DFT results

MnPdO4 (C2/m) by HISS (remark: not the ground state) → hole mass (harmonic mean over directions) 1.706 m_e, largest spin moment on one atom 2.866 μB
Y-Cu compound YCu$_4$ (#69), Zr incorporated on the Y sublattice (ZrY), 1 out of 6 by BLYP (remark: doubtful: it includes the strain energy of another functional's geometry) → substitution energy 0.70 eV
Zr-Co-Ni-Zn compound ZrCoNiZn (#216) by PBEsol → density of states within about 0.4 eV of the Fermi level 0.737 states/eV per atom
C1 N5 Nb5 W1 (#8), neutral N vacancy (VN) (site 5 of 5), 36-atom host supercell, chemical potentials taken from the elemental phases by MS1 (remark: doubtful: it includes the strain energy of another functional's geometry) → defect formation energy 2.54 eV
tantalum cobalt silicide Ta$_4$CoSi (#97) by PBEsol+DMFT → theoretical band gap 0.00 eV
barium titanium manganese oxide Ba$_3$Ti$_2$MnO$_9$ (#164), neutral Ti-on-Ba antisite (TiBa) (site 1 of 2), 45-atom host supercell, chemical potentials taken from the elemental phases by vdW-DF-C09 (remark: doubtful: it includes the strain energy of another functional's geometry) → defect formation energy 5.02 eV
Mn3TeO8 (C2/m), N substituting for O (site 1 of 3), 4.17% N by HSE06 (remark: not the ground state) → net spin moment of the cell 32 μB, largest spin moment on one atom 3.469 μB
Ruddlesden-Popper strontium orthotitanate (#139), Na incorporated on the Ti sublattice (NaTi), 1 out of 5 by r²SCAN+rVV10 → net spin moment of the cell 3 μB, largest spin moment on one atom 0.722 μB
Ca2Pt7CuP3 (I-4m2), neutral Cu interstitial, 26-atom cell by HSE06 → density of states within about 0.4 eV of the Fermi level 0.285 states/eV per atom
Bi2 Ge1 Te4 (#166), S incorporated on the Te sublattice (STe) (3-fold site), 1 out of 16 by r²SCAN+rVV10 → lattice constant a 4.308 Å, lattice constant c 41.91 Å, mean distance from the doped site to its 3 nearest neighbours 2.757 Å, change in volume per atom -1.391 %
Ti-V-Mo compound TiV$_6$Mo$_5$ (#65), (010) surface plane, 6.5 Å thick layer by PBEsol → density of states within about 0.2 eV of the Fermi level 1.297 states/eV per atom
Al4 Ga4 N7 P1 (#8), neutral N vacancy (VN) (site 4 of 7), 32-atom host supercell, chemical potentials taken from the elemental phases by r²SCAN+D3(BJ)-ATM → defect formation energy 4.14 eV
lanthanum yttrium lutetium oxide La$_2$YLu$_3$O$_9$ (#156), neutral Lu-on-La antisite (LuLa) (site 2 of 2), 60-atom host supercell, chemical potentials taken from the elemental phases by PBEsol (remark: doubtful: a reported test of magnetic order or of stability may not show what is said of it) → defect formation energy -0.72 eV
Ti-Rh-Al compound Ti$_6$Rh$_7$Al$_{16}$ (#225), Zr incorporated on the Ti sublattice (ZrTi), 1 out of 6 by r2SCAN → density of states within about 0.4 eV of the Fermi level 0.525 states/eV per atom
URh2Ge2 (Cmme), As substituting for Ge (5-fold site), 1 in 12 by PBEsol (remark: not the ground state) → density of states within about 0.4 eV of the Fermi level 1.662 states/eV per atom, spin polarisation near the Fermi level 61.71 %, net spin moment of the cell 10.79 μB, largest spin moment on one atom 1.792 μB
Cs1 H1 O7 S2 (#2), P incorporated on the O sublattice (PO) (site 7 of 7), 1 out of 28 by optB88-vdW (remark: doubtful: it includes the strain energy of another functional's geometry) → substitution energy 3.65 eV
beryllium cadmium oxide BeCd$_3$O$_4$ (#31), In incorporated on the Cd sublattice (InCd) (site 2 of 2), 1 out of 12 by SevenNet-l3i5 (machine-learned potential) → substitution energy -1.07 eV
triclinic copper tungstate, (110) surface plane, 10.3 Å thick layer by PBEsol (remark: not the ground state) → ionization energy 6.50 eV
cesium silver gold bromide Cs$_8$AgAuBr$_6$ (#71) by PBEsol (remark: doubtful) → hole mass (harmonic mean over directions) 1.711 m_e
tungsten (#223), substitutional Pt (PtW) (12-fold site), 1 out of 32 by HSE06 → substitution energy -0.49 eV
La-Ir-Pd-Ga compound La$_2$IrPd$_3$Ga$_4$ (#115), neutral native Pd interstitial (Pd$_{\mathrm{i}}$), 30-atom host supercell, chemical potentials taken from the elemental phases by PBEsol → defect formation energy 0.65 eV
In3Al2AsSb4 (C2), neutral Al interstitial, 30-atom cell, from the pure elements by HSE06 (remark: doubtful: it includes the strain energy of another functional's geometry) → defect formation energy 2.67 eV
Ta-Nb-Mn compound Ta$_3$NbMn$_2$, (110) slab, parent-cubic {110} orientation, thickness of about 9 Å, with replacement of the outermost manganese by cobalt by PBEsol → density of states within about 0.2 eV of the Fermi level 0.941 states/eV per atom
luzonite (Cu$_3$AsS$_4$) by r2SCAN → density of states within about 0.4 eV of the Fermi level 0.169 states/eV per atom
V2CdBr6, neutral Br vacancy (next to 1 Cd and 2 V) in a sheet, 27-atom cell, from the pure elements by r²SCAN+rVV10 (remark: not the ground state) → defect formation energy 4.01 eV
calcium nickel carbide Ca$_2$NiC$_2$ (#164), (010) surface plane, 8.9 Å thick layer by PBEsol → work function 3.01 eV
BaRhIrSn2 (P4/nmm) by PBEsol → density of states within about 0.4 eV of the Fermi level 0.667 states/eV per atom
Ba-Ga-Al compound Ba$_3$Ga$_2$Al$_3$ (#194), In incorporated on the Ga sublattice (InGa), 1 out of 8 by r2SCAN → lattice constant a 5.966 Å, lattice constant c 14.82 Å, mean distance from the doped site to its 3 nearest neighbours 2.855 Å, change in volume per atom 1.256 %
Nb4RhPt3 (P4/mmm), (110) surface, 3.9 Å film by r²SCAN+SOC → density of states within about 0.2 eV of the Fermi level 1.034 states/eV per atom
tungsten chromium oxide WCrO$_4$ (#65), Sb incorporated on the W sublattice (SbW), 1 out of 4 by HSE06 (remark: not the ground state) → largest spin moment on one atom 2.610 μB
lead cadmium tin telluride Pb$_3$CdSn$_3$Te$_7$ (#1), neutral Te-on-Sn antisite (TeSn) (site 3 of 3), 28-atom host supercell, chemical potentials taken from the elemental phases by WC (remark: doubtful: it includes the strain energy of another functional's geometry) → defect formation energy 1.35 eV
calcium tin telluride CaSn$_2$Te$_3$ (#164), (10$\bar{1}$0) surface plane, 7.7 Å thick layer by r2SCAN → surface energy 0.41 J/m2